compound, system, theory, remark, result
elementary step HCOOH* → COOH* + H* on EtCp-covered Ru(0001) (1.9 EtCp nm⁻²), supercell area of 1.59 nm², rev-vdW-DF2, not checked against measurements, energy of reaction with all species adsorbed separately -0.81 eV
the gas-phase reaction GeH3(NiPr2) → GeH4 + iPrN=CMe2, -, transition-state theory on CCSD(T)//PBE0-D3(BJ), not checked against measurements, log10(k∞/s⁻¹) at 200 °C -20.7; log10(k∞/s⁻¹) at 300 °C -14.8; log10(k∞/s⁻¹) at 400 °C -10.6
substitutional N at the O site in amorphous In2O3, "on the site of a host O formerly bound to In (2.12 Å), In (2.15 Å), In (2.17 Å) and In (2.47 Å)", r²SCAN, "a learned potential made the glass; not checked against measurements, and a related check on crystals missed; the RPA puts such levels lower in energy; one site in one model; includes a lasting rearrangement of the glass", (+1/−1) transition level below the conduction band 0.00 eV
AbC AbC-stacked parallel PtSe2-on-HfS2 heterobilayer, "anion positions in capital letters, lowest plane first, strained to remove the lattice mismatch", optB86b-vdW, not checked against measurements; sensitive to the choice of valence shells, distance from the top atomic plane of the lower layer to the bottom atomic plane of the upper layer 2.953 Å
a-In–Ga–Zn–O with cation ratio In:Ga:Zn = 3:1:2, "Ga atom (with a share of the trapped electrons; neighbours O at 1.82, 1.94 and 1.96 Å; nearest metal Zn at 2.42 Å; 1.76 Å from the defect) at an O vacancy (charge 0; the missing O was bonded to 1 In, 1 Ga and 2 Zn; nearest metals Ga at 1.8 Å, Zn at 1.9 Å, Zn at 2.4 Å, In at 2.5 Å and In at 3.4 Å)", r²SCAN, not checked against measurements; a learned potential made the glass; with the core hole its sign may differ, "initial-state Ga 1s binding energy relative to the average for gallium in the defect-free film 0.09 eV; Ga 1s binding energy shift without final-state effects, relative to the same atom in the absence of the defect -0.17 eV"
Ni(CO)3 + NH3⁺ product channel in the gas-phase dissociation of Ni(CO)3(NH3)⁺, -, ωB97M-V//ωB97X-D3(BJ), not checked against measurements; the double hybrid and the other functionals disagree, reaction energy for dissociation at 0 K 3.99 eV
"aqueous conversion of [ZrF4(H2O)4] (dodecahedral, singlet) to [ZrF4(H2O)3] (capped octahedral, singlet)", balanced with H2O(l), PBE0-D3(BJ)/SMD//B3LYP-D4 with no outer waters, not checked against measurements, standard Gibbs free energy change at 25 °C -8.0 kJ/mol
the gas-phase dissociation NiCl2(py) → NiCl2 + pyridine, py: pyridine, r2SCAN-D4//ωB97X-D3(BJ), not checked against measurements, BDE(0 K) 1.37 eV